Computed values

- wurtzite AlN [P63mc], Ca on Al's site next to Y on Al's site, charge +1, spin 1, about Cs symmetry, nucleus: N with 4 Al at 1.85 to 1.90 Å, 2.79 Å from the atom with the most spin, mean of 2 alike: DD-PBE0 on HSE06 geometries isotropic ¹⁴N hfcc 1.91 MHz, nitrogen-14 anisotropic hyperfine parameter (A∥ − a)/2 1.81 MHz, spin-up minus spin-down electron count in the atom's Voronoi cell 0.063 electrons